DFT results

1. regular O site near the interface between amorphous InGaZnO4 and amorphous SiO2 on top of it, 4.3 Å into the amorphous InGaZnO4 from interface 2, total charge +1, reaction: O-H → H on another O, sought towards the channel's middle: r²SCAN + harmonic transition-state theory (remark: one path at one site in one model; only H's modes are counted; no tunnelling; not checked against measurements) forward kinetic isotope effect, kH/kD, at 125 °C 3.8, forward kinetic isotope effect, kH/kD, at 400 °C 2.4
2. Si(001)/SiO2 system, Si dangling bond (backed by three Si, a model of the Pb1 centre) near the interface, 0.6 Å into the Si from interface 2, total charge 0, reaction: Si-H + H2O → Si-OH + H2: r²SCAN + harmonic transition-state theory (remark: one path at one site in one model; only H's modes are counted; no tunnelling; not checked against measurements) forward kinetic isotope effect, kH/kD, at 125 °C 5.3, forward kinetic isotope effect, kH/kD, at 400 °C 2.8
3. Si dangling bond with mixed back-bonding (two C, one N) near nitrided-SiO2-covered 4H-SiC(11-20), 0.6 Å into the 4H-SiC from interface 1, total charge 0, reaction: Si-H → bare Si + H on a nearby anion: r²SCAN + harmonic transition-state theory (remark: one path at one site in one model; only H's modes are counted; no tunnelling; the same calculation in HSE06 missed its lab check) forward kinetic isotope effect, kH/kD, at 125 °C 2.1, forward kinetic isotope effect, kH/kD, at 400 °C 1.7